First-principles data

Task: estimate the r²SCAN result for Sn2WCrS8 (Pmm2, no. 25) (remark: doubtful: the cells may differ in a second way, such as a distortion that only some of them made, so their differences needn't come from the stated change).
Answer: electronic density of states near the Fermi level (within about 0.4 eV) 0.357 states/eV per atom

Task: estimate the PBEsol result for HfZr2NbO8 (P-4m2) (at 8 GPa) (remark: doubtful).
Answer: electronic density of states near the Fermi level (within about 0.4 eV) 0.250 states/eV per atom

Task: estimate the GLLB-SC result for AlIn2Ga3N6 (Cm, no. 8) (+0.5% [100] uniaxial strain).
Answer: calculated energy band gap 1.96 eV

Q: What does PET-MAD-S 1.6 (machine-learned potential) give for Al2CS (R3m, no. 160)?
A: The mean atomic volume is 15.3 Å³ per atom.

Q: What does GFN1-xTB (tight binding) give for Si2GeSn (Cm, no. 8) (+0.5% [100] uniaxial strain)?
A: The ΔE vs. the undeformed cell is 0.161 meV/atom and the uniaxial stress σ (positive in tension) is 0.318 GPa.

Q: What does MACE-MPA-0 (machine-learned potential) give for AuIn (Pm-3m, no. 221)?
A: The mean atomic volume is 21.2 Å³ per atom.

Task: estimate the PBEsol result for Sr4RhNbO8 (C2/m, no. 12).
Answer: enthalpy of formation -2.60 eV per atom

Task: estimate the PBEsol result for InGaNAs (P3m1) (+1% uniaxial strain along [0001]).
Answer: mean atomic volume 18.9 Å³ per atom